Computed values

| crystal | system | functional | remark | vertical level above valence band of amorphous InGaZnO4 (charge +4 to +5) [eV] | relaxation energy after the vertical transition (charge +4 to +5) [eV] | mass-weighted displacement ΔQ between the charge states (+5/+4) [amu^½ Å] |
|---|---|---|---|---|---|---|
| substitutional N on an O site near the amorphous SiO2/amorphous InGaZnO4 interface | 3.0 Å deep in the a-InGaZnO4 layer measured from interface 1, bonded to 1 Ga, 1 In and 2 Zn | hybrid DFT (HSE06) | one site in one model; one charge is only metastable; the glass itself may hold the carrier; includes a wider rearrangement of the stack; not converged with the cell's size; an unsure charge correction; this method missed its lab check; includes rebonding | 0.24 | 2.99 | 19.5 |